Calculations on rhombohedral Ca15HfO48Sn16 (R3) with B3LYP yield a computed band-gap energy of 1.99 eV.
Calculations on rhombohedral Cl8Na7Tl (R-3m) with hybrid DFT (HSE06) yield a computed band-gap energy of 4.09 eV.
With hybrid DFT (HSE06), we obtain for monoclinic In4S6Se2Sn (Cm) a computed band-gap energy of 1.13 eV.
With hybrid DFT (HSE06), we obtain for tetragonal GeO4Sr2 (I4/mmm) a computed band-gap energy of 4.59 eV.
Calculations on tetragonal N5O3RaTi5Zr (I4/mmm) with DFT (r2SCAN) yield a computed band-gap energy of 0.00 eV.
Calculations on trigonal NaTaTe2 (P31m) with r2SCAN+rVV10 yield a computed band-gap energy of 0.44 eV.
Calculations on rhombohedral CuIrTe2 (R-3m) with hybrid DFT (HSE06) yield a computed band-gap energy of 0.00 eV.
Calculations on orthorhombic BeCN2 (Pbcm) with DFT (r2SCAN) yield a computed band-gap energy of 2.33 eV.